First-principles data

Task: estimate the r2SCAN+rVV10 result for TlPbBi (#156).
Answer: magnetic moment 0.00 μB per atom

Q: What does DFT-r2SCAN give for TcMnAs (#189)?
A: The density is 8.53 g/cm³, the cohesive energy is 4.42 eV/atom and the states at Fermi level is 0.52 per eV per atom.

Task: estimate the r2SCAN+rVV10 result for RbSbS2 (#15) (remark: without LO-TO splitting).
Answer: highest zone-center phonon 337 cm⁻¹

Q: What does DFT-r2SCAN give for CsPt6P2 (#139)?
A: The magnetic moment is 0.00 μB per atom.

Task: estimate the DFT-r2SCAN result for B2 ThSb.
Answer: magnetic moment 0.35 μB per atom

Task: estimate the DFT-r2SCAN result for PbHfO3 (#161).
Answer: magnetic moment 0.00 μB per atom

Task: estimate the r2SCAN+rVV10 result for Ba2HgO3 (#187).
Answer: magnetic moment 0.00 μB per atom

Q: What does DFT-r2SCAN give for Na9Li16Lu6Ir5 (P4mm) (remark: the magnetic order is undecided)?
A: The largest atomic moment is 0.22 μB, the magnetisation is 0.00 T and the size of the spin polarisation at Fermi level is 1 %.